gaseous TaHCl⁻, triplet, anion of: chlorohydridotantalum by r2SCAN-D4//ωB97X-D3(BJ) (remark: a ground state's spin is unsure) → quintet-state electronic energy with respect to the triplet state -0.13 eV
gaseous PtOBr⁺, triplet, cation of: bromooxoplatinum by PBE0-D3(BJ)//ωB97X-D3(BJ) → quintet-state electronic energy with respect to the triplet state 0.81 eV
gaseous MoCpCl2⁻, triplet, anion of: dichloro(cyclopentadienyl)molybdenum by PBE0-D3(BJ)//ωB97X-D3(BJ) → quintet-state electronic energy with respect to the triplet state 0.22 eV
gaseous TaH, name: tantalum monohydride by r2SCAN-D4//ωB97X-D3(BJ) (remark: a ground state's spin is unsure) → quintet-state electronic energy with respect to the triplet state -0.11 eV
gaseous Mo(NtBu)Me⁻, triplet, anion of: (tert-butylimido)(methyl)molybdenum by ωB97M-V//ωB97X-D3(BJ) → quintet-state electronic energy with respect to the triplet state 0.44 eV
gaseous IrS⁻, triplet, anion of: iridium monosulfide by r2SCAN-D4//ωB97X-D3(BJ) → quintet-state electronic energy with respect to the triplet state 0.43 eV
gaseous Mo(allyl)2, name: bis(allyl)molybdenum by ωB97M-V//ωB97X-D3(BJ) (remark: a ground state's spin is unsure) → quintet-state electronic energy with respect to the triplet state 0.10 eV, relative electronic energy of the singlet (triplet = 0) 0.22 eV
gaseous Mo(OMe)3⁻, triplet, anion of: trimethoxomolybdenum by r2SCAN-D4//ωB97X-D3(BJ) → quintet-state electronic energy with respect to the triplet state 0.11 eV